Relaxed structures from a DFT study of Cd on Ga's site at the As core of the 30° Shockley partial in GaAs (F-43m)

They can include metastable forms and reference structures, such as a clean host or a free molecule. Learned potentials proposed many of the starting structures, and made any amorphous part.

The defect in the dipole's cell (As288CdGa287), relaxed in r2SCAN:
576
Lattice="21.4436 -19.6645 0.9696 20.3312 19.6645 -0.8532 0 0 16.0337" pbc="T T T"
As 12.493 9.407 -0.359
Ga 28.723 10.227 -0.288
As 17.196 6.134 -0.185
As 24.151 6.123 -0.153
Ga 19.514 6.94 -0.153
Ga 26.457 6.937 -0.206
As 19.486 9.392 -0.166
As 26.426 9.387 -0.212
Ga 14.827 10.214 -0.233
Ga 21.801 10.202 -0.161
As 14.854 12.676 -0.206
Ga 24.106 13.466 -0.155
As 21.912 2.853 -0.072
Ga 17.259 3.683 -0.119
Ga 24.217 3.671 -0.097
As 21.798 12.654 -0.126
Ga 17.185 13.487 -0.134
As 24.124 15.91 -0.082
Ga 15.236 0.417 0.032
Ga 22.025 0.4 0.046
As 17.25 15.943 -0.046
Ga 19.581 16.777 -0.022
As 13.004 -0.455 0.104
Ga 26.861 -2.857 0.239
Ga 12.985 -2.916 0.27
As 29.294 -6.932 0.403
Ga 10.734 -6.321 0.449
As 10.765 -3.921 0.444
As 31.642 -3.583 0.396
Ga 31.623 -6.065 0.496
As 8.391 -7.006 0.594
Ga 6.083 -2.922 0.676
As 6.12 -0.498 0.784
Ga 33.998 -2.808 0.861
Ga 3.926 0.418 0.949
As 41.22 -0.424 1.104
Ga 38.932 0.411 1.167
As 4.249 2.868 1.221
As 34.161 -0.367 1.285
Ga 6.616 3.698 1.321
As 6.639 6.162 1.374
Ga 34.491 3.746 1.507
As 34.53 6.188 1.537
Ga 8.987 6.939 1.563
Ga 11.33 10.261 1.618
As 9.642 -0.639 1.657
As 11.424 2.801 1.7
As 32.191 2.993 1.677
As 13.69 6.134 1.724
Ga 29.91 6.996 1.672
As 29.893 9.434 1.691
Ga 13.73 3.673 1.797
As 27.623 6.135 1.789
Ga 16.015 6.945 1.804
As 16.001 9.404 1.785
As 22.962 9.391 1.84
Ga 18.324 10.213 1.836
Ga 25.273 10.207 1.801
As 25.267 12.658 1.83
As 18.432 2.858 1.91
As 25.382 2.857 1.911
Ga 20.743 3.672 1.92
Ga 27.68 3.679 1.851
As 20.679 6.125 1.861
Ga 22.992 6.938 1.851
As 18.338 12.67 1.873
Ga 20.658 13.488 1.889
As 23.219 -0.418 2.048
As 30.042 -0.408 1.955
Ga 11.787 0.368 2.033
Ga 25.52 0.404 2.01
As 20.711 15.945 1.975
Ga 23.03 16.778 1.954
As 16.277 -0.412 2.106
Ga 18.574 0.409 2.067
As 18.733 -16.789 2.213
Ga 21.048 -15.961 2.182
As 21.043 -3.684 2.189
Ga 16.404 -2.866 2.21
Ga 23.355 -2.869 2.193
As 21.113 -13.504 2.258
Ga 16.502 -12.67 2.314
Ga 23.436 -12.688 2.271
As 16.505 -10.22 2.334
As 23.454 -10.229 2.295
Ga 18.814 -9.406 2.293
Ga 25.778 -9.41 2.339
As 18.791 -6.952 2.272
As 25.768 -6.953 2.31
Ga 14.153 -6.154 2.345
Ga 21.103 -6.138 2.258
As 14.112 -3.701 2.296
As 28.052 -3.676 2.286
Ga 30.373 -2.82 2.322
Ga 28.094 -6.133 2.381
Ga 9.569 -2.99 2.357
Ga 32.169 0.653 2.381
As 30.452 -10.248 2.486
Ga 11.878 -9.44 2.464
As 11.861 -6.999 2.485
As 32.794 -6.928 2.536
Ga 7.235 -6.165 2.61
As 7.246 -3.722 2.66
Ga 35.135 -6.148 2.757
As 35.19 -3.69 2.844
Cd 7.512 0.446 2.79
Ga 37.545 -2.89 2.936
As 2.847 -0.422 2.978
Ga 0.563 0.415 3.037
As 37.787 -0.437 3.152
Ga 35.505 0.366 3.251
As 7.827 2.961 3.341
As 35.619 2.854 3.463
Ga 10.172 3.645 3.614
As 10.191 6.12 3.6
Ga 33.382 6.988 3.561
Ga 31.086 3.846 3.691
As 31.052 6.26 3.679
Ga 12.507 6.961 3.702
As 12.505 9.429 3.651
Ga 28.737 10.229 3.713
As 14.922 2.857 3.845
As 28.842 2.861 3.843
As 17.188 6.126 3.826
Ga 26.465 6.949 3.799
As 19.487 9.393 3.842
As 26.433 9.4 3.794
Ga 14.833 10.232 3.777
Ga 21.804 10.208 3.847
As 14.85 12.692 3.806
As 21.917 2.855 3.934
Ga 17.247 3.671 3.894
Ga 24.219 3.672 3.909
As 24.159 6.126 3.853
Ga 19.508 6.938 3.857
As 21.812 12.663 3.882
Ga 17.18 13.493 3.88
Ga 24.125 13.482 3.851
As 24.171 15.936 3.93
Ga 22.06 0.403 4.042
Ga 28.914 0.38 3.98
As 17.235 15.948 3.975
Ga 19.563 16.778 3.993
As 19.767 -0.417 4.061
As 26.628 -0.421 4.057
Ga 15.049 0.412 4.08
As 22.193 -16.786 4.18
Ga 17.581 -15.965 4.233
Ga 24.53 -15.965 4.193
As 17.576 -3.689 4.211
As 24.531 -3.689 4.221
Ga 19.878 -2.869 4.183
As 12.728 -0.434 4.181
As 17.644 -13.506 4.302
As 24.594 -13.503 4.277
Ga 19.956 -12.685 4.269
Ga 26.924 -12.679 4.343
As 19.97 -10.227 4.294
Ga 15.351 -9.411 4.349
Ga 22.287 -9.412 4.294
As 15.328 -6.963 4.334
As 22.268 -6.956 4.272
Ga 17.631 -6.141 4.277
Ga 24.588 -6.143 4.298
Ga 12.932 -2.881 4.289
Ga 26.85 -2.865 4.255
As 13.052 -10.242 4.434
As 26.952 -10.216 4.358
As 29.299 -6.928 4.411
As 31.659 -3.581 4.401
Ga 29.288 -9.402 4.464
Ga 10.668 -6.132 4.474
Ga 31.63 -6.064 4.502
As 10.627 -3.654 4.471
As 8.382 -6.989 4.593
Ga 6.15 -2.89 4.742
Ga 34.039 -2.846 4.855
As 6.333 -0.456 4.928
Ga 32.254 0.648 4.864
Ga 4.067 0.408 4.986
As 41.154 -0.422 5.132
Ga 38.867 0.414 5.206
As 4.26 2.877 5.219
As 34.377 -0.433 5.28
Ga 6.606 3.732 5.294
As 6.64 6.183 5.401
Ga 34.513 3.751 5.485
As 34.539 6.19 5.544
As 32.23 2.973 5.64
Ga 8.991 6.944 5.565
Ga 11.33 10.264 5.628
As 11.381 2.802 5.714
As 13.679 6.12 5.735
Ga 29.905 7.005 5.708
As 29.891 9.441 5.708
Ga 13.717 3.653 5.817
Ga 27.672 3.684 5.829
As 27.618 6.139 5.797
Ga 16.008 6.937 5.815
As 15.998 9.397 5.79
As 22.959 9.387 5.847
Ga 18.323 10.208 5.844
Ga 25.269 10.198 5.811
As 25.258 12.646 5.845
As 30.242 -0.351 5.95
As 18.437 2.858 5.915
As 25.376 2.856 5.92
Ga 20.747 3.671 5.927
As 20.68 6.124 5.867
Ga 22.992 6.935 5.856
As 18.341 12.665 5.878
Ga 20.66 13.486 5.894
Ga 23.028 16.782 5.949
Ga 18.591 0.408 6.038
Ga 25.483 0.402 6.048
As 20.713 15.942 5.976
As 16.3 -0.42 6.052
As 23.193 -0.421 6.074
As 18.719 -16.787 6.225
Ga 21.038 -15.958 6.191
As 21.041 -3.687 6.203
Ga 16.408 -2.872 6.203
Ga 23.351 -2.872 6.205
As 21.108 -13.501 6.266
Ga 16.508 -12.667 6.319
Ga 23.431 -12.68 6.278
As 16.508 -10.218 6.346
As 23.455 -10.222 6.303
Ga 18.816 -9.406 6.303
As 18.79 -6.953 6.285
As 25.777 -6.943 6.318
Ga 14.16 -6.161 6.338
Ga 21.102 -6.14 6.27
As 14.117 -3.709 6.272
As 28.076 -3.657 6.29
Ga 30.402 -2.784 6.321
Ga 11.607 0.393 6.252
Ga 11.878 -9.442 6.435
Ga 25.78 -9.402 6.35
As 11.864 -7.002 6.423
Ga 28.106 -6.119 6.388
As 30.454 -10.245 6.497
As 32.79 -6.925 6.549
Ga 7.232 -6.218 6.63
Ga 9.518 -2.998 6.603
As 7.226 -3.785 6.713
Ga 35.13 -6.145 6.778
As 35.175 -3.686 6.881
As 2.831 -0.415 6.944
Ga 37.525 -2.877 6.957
Ga 0.558 0.424 7.014
Ga 7.299 0.424 6.986
As 9.493 -0.604 7.247
As 37.705 -0.417 7.206
Ga 35.409 0.442 7.339
As 7.747 2.85 7.312
As 35.601 2.9 7.483
Ga 10.137 3.599 7.637
As 10.152 6.083 7.611
Ga 33.375 6.991 7.565
Ga 31.088 3.727 7.676
As 31.073 6.178 7.675
Ga 12.485 6.933 7.709
As 12.493 9.409 7.658
Ga 28.726 10.219 7.727
As 28.815 2.884 7.84
As 17.195 6.133 7.833
Ga 26.458 6.936 7.81
As 26.427 9.386 7.804
Ga 14.827 10.215 7.784
As 14.853 12.676 7.812
Ga 29 0.44 7.913
As 14.947 2.854 7.851
As 21.913 2.852 7.944
Ga 17.258 3.681 7.898
Ga 24.218 3.67 7.919
As 24.151 6.122 7.863
Ga 19.514 6.941 7.865
As 19.488 9.395 7.852
Ga 21.805 10.207 7.857
As 21.805 12.662 7.892
Ga 17.184 13.487 7.883
Ga 24.116 13.478 7.862
As 24.137 15.932 7.939
As 26.7 -0.409 8.033
As 17.248 15.943 7.972
Ga 19.577 16.777 7.997
As 12.959 -0.455 8.137
As 19.725 -0.416 8.077
Ga 15.206 0.413 8.059
Ga 22.026 0.4 8.06
As 22.192 -16.78 8.182
Ga 17.581 -15.959 8.249
Ga 24.528 -15.954 8.187
As 17.562 -3.686 8.22
As 24.542 -3.682 8.227
Ga 19.866 -2.868 8.192
As 17.643 -13.502 8.313
As 24.591 -13.496 8.282
Ga 19.955 -12.684 8.279
As 19.973 -10.227 8.303
Ga 22.29 -9.41 8.304
As 15.315 -6.962 8.343
As 22.275 -6.954 8.28
Ga 17.621 -6.14 8.286
Ga 24.594 -6.138 8.306
Ga 12.984 -2.916 8.291
Ga 26.862 -2.857 8.256
Ga 26.919 -12.669 8.36
As 13.032 -10.225 8.439
As 26.949 -10.21 8.374
Ga 15.341 -9.413 8.357
As 29.295 -6.929 8.423
As 31.642 -3.583 8.414
Ga 29.286 -9.403 8.475
Ga 10.731 -6.304 8.473
Ga 31.623 -6.064 8.515
As 10.754 -3.894 8.47
As 8.396 -7.015 8.607
Ga 6.103 -2.903 8.733
Ga 33.998 -2.807 8.879
As 6.13 -0.433 8.924
Ga 3.894 0.44 9
As 41.204 -0.424 9.132
Ga 38.921 0.413 9.189
As 4.22 2.884 9.233
As 34.16 -0.366 9.3
Ga 6.585 3.686 9.305
As 6.635 6.148 9.402
Ga 34.491 3.745 9.523
As 34.53 6.186 9.552
Ga 8.982 6.93 9.581
Ga 11.327 10.254 9.637
As 11.424 2.809 9.703
As 32.191 2.993 9.694
As 13.687 6.13 9.739
Ga 29.912 6.99 9.687
As 29.896 9.426 9.705
As 9.578 -0.623 9.775
Ga 13.739 3.672 9.815
As 27.623 6.132 9.805
Ga 16.014 6.944 9.822
As 15.999 9.402 9.801
Ga 25.272 10.201 9.818
As 25.264 12.651 9.847
As 18.433 2.857 9.926
As 25.382 2.856 9.927
Ga 20.744 3.671 9.936
Ga 27.68 3.678 9.867
As 20.679 6.124 9.877
Ga 22.991 6.936 9.868
As 22.961 9.389 9.857
Ga 18.324 10.212 9.853
As 18.338 12.669 9.89
Ga 20.658 13.487 9.907
As 30.041 -0.408 9.972
Ga 25.521 0.403 10.025
As 20.709 15.943 9.993
Ga 23.026 16.775 9.973
As 16.279 -0.416 10.117
As 23.221 -0.418 10.062
Ga 11.763 0.392 10.078
Ga 18.575 0.407 10.079
As 18.73 -16.788 10.232
Ga 21.044 -15.957 10.199
As 21.045 -3.686 10.204
Ga 16.409 -2.869 10.225
Ga 23.356 -2.869 10.209
As 21.108 -13.501 10.277
Ga 16.502 -12.671 10.33
Ga 23.43 -12.685 10.289
As 16.506 -10.221 10.35
As 23.452 -10.226 10.315
Ga 18.815 -9.407 10.308
As 18.792 -6.954 10.287
As 25.766 -6.949 10.331
Ga 21.104 -6.139 10.275
As 14.118 -3.707 10.308
As 28.052 -3.676 10.304
Ga 30.372 -2.82 10.34
Ga 25.774 -9.405 10.364
Ga 14.159 -6.16 10.359
Ga 28.094 -6.132 10.4
Ga 9.557 -3.015 10.406
Ga 32.167 0.654 10.398
As 30.449 -10.256 10.506
Ga 11.881 -9.447 10.475
As 11.867 -7.006 10.495
As 32.791 -6.933 10.554
Ga 7.238 -6.207 10.625
As 7.253 -3.765 10.679
Ga 35.132 -6.151 10.774
Ga 7.494 0.41 10.783
As 35.186 -3.693 10.862
Ga 37.54 -2.892 10.953
As 2.821 -0.425 11.006
Ga 0.541 0.42 11.064
As 37.777 -0.438 11.17
Ga 35.497 0.367 11.27
As 7.797 2.825 11.3
As 35.616 2.855 11.481
Ga 10.172 3.582 11.636
As 10.163 6.07 11.617
Ga 33.383 6.984 11.576
Ga 31.086 3.846 11.709
As 31.052 6.259 11.697
Ga 12.49 6.929 11.719
As 12.492 9.405 11.668
Ga 28.741 10.214 11.728
As 17.189 6.125 11.842
Ga 26.465 6.946 11.815
As 26.433 9.395 11.81
Ga 14.823 10.218 11.793
As 14.844 12.682 11.823
As 14.927 2.854 11.861
As 21.918 2.854 11.95
As 28.842 2.861 11.86
Ga 17.251 3.67 11.91
Ga 24.22 3.67 11.925
As 24.159 6.124 11.869
Ga 19.509 6.938 11.874
As 19.489 9.394 11.859
Ga 21.806 10.209 11.865
As 21.816 12.666 11.898
Ga 17.175 13.486 11.896
Ga 24.132 13.486 11.87
As 24.183 15.944 11.945
Ga 28.913 0.381 11.997
As 17.229 15.943 11.99
Ga 19.556 16.773 12.009
As 19.772 -0.418 12.072
As 26.626 -0.42 12.075
Ga 15.063 0.408 12.091
Ga 22.064 0.403 12.056
As 22.185 -16.783 12.199
Ga 24.52 -15.957 12.216
As 17.58 -3.691 12.226
As 24.53 -3.686 12.239
Ga 19.88 -2.87 12.198
As 12.745 -0.442 12.191
Ga 17.578 -15.963 12.251
As 17.641 -13.505 12.32
As 24.587 -13.5 12.298
Ga 19.952 -12.683 12.287
As 19.967 -10.226 12.313
Ga 22.284 -9.411 12.314
As 15.331 -6.967 12.349
As 22.267 -6.955 12.291
Ga 17.634 -6.143 12.292
Ga 24.585 -6.139 12.317
Ga 12.944 -2.891 12.302
Ga 26.849 -2.864 12.272
Ga 26.922 -12.689 12.367
As 13.054 -10.247 12.447
As 26.951 -10.223 12.379
Ga 15.353 -9.414 12.365
As 29.298 -6.933 12.43
As 31.658 -3.583 12.418
Ga 29.286 -9.408 12.484
Ga 10.678 -6.156 12.486
Ga 31.628 -6.067 12.52
As 10.645 -3.683 12.489
As 8.39 -7.008 12.608
Ga 6.175 -2.908 12.731
As 6.419 -0.446 12.831
Ga 34.037 -2.847 12.873
Ga 32.252 0.649 12.882
Ga 4.093 0.407 12.967
As 41.135 -0.426 13.148
Ga 38.852 0.416 13.225
As 4.256 2.866 13.235
As 34.374 -0.434 13.299
Ga 6.611 3.663 13.316
As 6.649 6.132 13.4
Ga 34.511 3.752 13.504
As 34.537 6.191 13.563
Ga 8.989 6.924 13.586
Ga 11.327 10.255 13.645
As 11.389 2.783 13.736
As 32.228 2.973 13.658
Ga 29.904 7.004 13.727
As 29.891 9.439 13.729
Ga 13.721 3.649 13.833
Ga 27.671 3.683 13.846
As 13.676 6.113 13.753
As 27.618 6.138 13.815
Ga 16.006 6.935 13.83
As 15.995 9.394 13.807
Ga 25.269 10.195 13.826
As 18.439 2.858 13.932
As 25.375 2.856 13.937
Ga 20.748 3.671 13.943
As 20.681 6.123 13.884
Ga 22.993 6.934 13.872
As 22.959 9.385 13.864
Ga 18.321 10.206 13.86
As 25.258 12.641 13.861
As 18.339 12.663 13.893
Ga 20.659 13.484 13.909
As 30.24 -0.352 13.967
Ga 18.604 0.408 14.049
As 20.713 15.94 13.988
Ga 23.029 16.78 13.965
As 16.319 -0.422 14.06
As 23.191 -0.42 14.092
Ga 25.482 0.403 14.065
As 18.717 -16.787 14.244
Ga 21.036 -15.956 14.213
As 21.04 -3.686 14.221
Ga 16.413 -2.874 14.218
Ga 23.35 -2.87 14.223
As 21.105 -13.5 14.285
Ga 16.506 -12.667 14.338
Ga 23.427 -12.681 14.3
As 23.453 -10.222 14.321
Ga 18.814 -9.405 14.322
As 18.788 -6.952 14.304
As 25.775 -6.942 14.334
Ga 21.1 -6.139 14.288
As 14.123 -3.713 14.289
As 28.074 -3.657 14.307
Ga 30.4 -2.784 14.338
Ga 11.64 0.373 14.257
As 16.506 -10.217 14.365
Ga 11.881 -9.454 14.45
Ga 25.778 -9.402 14.366
As 11.872 -7.018 14.436
Ga 14.164 -6.165 14.354
Ga 28.105 -6.119 14.404
As 30.451 -10.261 14.512
As 32.788 -6.933 14.565
Ga 7.234 -6.23 14.636
Ga 9.534 -3.031 14.607
As 7.235 -3.801 14.711
Ga 35.128 -6.149 14.794
As 35.173 -3.69 14.897
As 2.843 -0.418 14.929
Ga 37.523 -2.879 14.974
Ga 0.565 0.421 15.008
Ga 7.356 0.401 14.962
As 9.546 -0.641 15.203
As 37.701 -0.419 15.226
As 7.764 2.828 15.344
Ga 35.406 0.443 15.358
As 35.601 2.9 15.501
As 10.155 6.074 15.631
Ga 33.374 6.993 15.585
Ga 10.151 3.587 15.665
Ga 31.087 3.728 15.695
As 31.072 6.179 15.695
Ga 12.485 6.931 15.729
Ga 28.999 0.441 15.931
As 14.949 2.856 15.87
As 28.814 2.885 15.858
As 19.724 -0.414 16.096
As 26.698 -0.408 16.051
As 22.199 -16.785 16.198
Ga 24.54 -15.967 16.222
As 17.56 -3.684 16.24
As 24.54 -3.681 16.244
Ga 19.865 -2.866 16.21
Ga 17.58 -15.959 16.267
As 17.642 -13.501 16.331
As 24.594 -13.505 16.297
Ga 19.954 -12.683 16.299
As 19.972 -10.226 16.321
Ga 22.289 -9.41 16.322
As 22.273 -6.953 16.298
Ga 17.619 -6.138 16.305
Ga 24.593 -6.137 16.322
Ga 26.926 -12.685 16.362
As 26.952 -10.221 16.378
Ga 15.339 -9.411 16.376
As 15.313 -6.959 16.364
As 13.03 -10.223 16.461
Ga 29.286 -9.406 16.488
